DFT results

When an O atom (neighbours Ga at 1.82 Å (which has 4 O), Ga at 1.89 Å (4 O), In at 2.24 Å (6 O); 1.53 Å from the defect) at an O vacancy (charge +2; the missing O was bonded to 2 Ga and 1 Zn; nearest metals Ga at 1.9 Å, Ga at 2.0 Å, Zn at 2.7 Å, Zn at 2.8 Å and Zn at 3.2 Å) in amorphous InGaZnO4 (cooled at 3 K/ps) is calculated with DFT-r2SCAN (remark: not checked against measurements; a learned potential made the glass; without the cell's charged background, about 0.2 eV higher per unit of positive charge; with the core hole its sign may differ), the initial-state contribution to the O 1s binding energy shift from the average over O atoms in the defect-free film is 0.55 eV and the O 1s binding energy shift without final-state effects, relative to the same atom in the absence of the defect is 1.27 eV.